First-principles data

GaCl (gallium monochloride) (Pnma, no. 62) by r2SCAN+rVV10 → mass density 3.68 g/cm^3, E_coh per atom 2.96 eV per atom
BaGdMo2O6 (P2_1, no. 4) by r2SCAN+U → mass density 7.30 g/cm^3, decomposition energy (negative if stable) 44 meV/atom
Zr2MnFe3 (R-3m), no spin by r²SCAN → mass density 8.23 g/cm^3, E_coh per atom 4.58 eV per atom, electronic density of states at the Fermi level N(EF) 1.40 per eV per atom
Na2CuFeO4 (R-3m, no. 166) by r2SCAN+U → mass density 4.61 g/cm^3, decomposition energy (negative if stable) 22 meV/atom
alpha-cuprous aluminum tetrachloride by r²SCAN → mass density 2.61 g/cm^3, decomposition energy (negative if stable) -22 meV/atom, E_coh per atom 3.51 eV per atom
GdSnGe (Cmcm, no. 63) by r²SCAN → mass density 7.90 g/cm^3, decomposition energy (negative if stable) -4 meV/atom, E_coh per atom 4.37 eV per atom, electronic density of states at the Fermi level N(EF) 0.42 per eV per atom
ScMnSi (Pnma, no. 62) by r²SCAN → mass density 4.29 g/cm^3, decomposition energy (negative if stable) -35 meV/atom, E_coh per atom 4.65 eV per atom, electronic density of states at the Fermi level N(EF) 0.70 per eV per atom [observed: ScMnSi (Fe2P type, P-62m): density 4.44 g/cm³ (X-ray density, X-ray diffraction)]
Ga5As3Te3 (Pmm2, no. 25) by r2SCAN+rVV10 → mass density 5.52 g/cm^3, decomposition energy (negative if stable) 17 meV/atom, E_coh per atom 3.29 eV per atom
Sm3CuSiS7 (P6_3, no. 173) by r2SCANh → mass density 5.07 g/cm^3, decomposition energy (negative if stable) -53 meV/atom [observed: density 5.143 g/cm³ (hexagonal, calculated from X-ray cell)]
CuMn3Ge4O12 (Immm, no. 71) by r²SCAN → mass density 6.14 g/cm^3, decomposition energy (negative if stable) 193 meV/atom, E_coh per atom 4.79 eV per atom
TiCuGeAs (P4/nmm, no. 129) by r2SCAN+rVV10 → mass density 7.17 g/cm^3, decomposition energy (negative if stable) 57 meV/atom, E_coh per atom 4.53 eV per atom, electronic density of states at the Fermi level N(EF) 0.21 per eV per atom
ordered Ga2Se0.5S2.5 (P1, no. 1) by r2SCAN+rVV10 → mass density 3.92 g/cm^3, decomposition energy (negative if stable) 6 meV/atom, E_coh per atom 3.81 eV per atom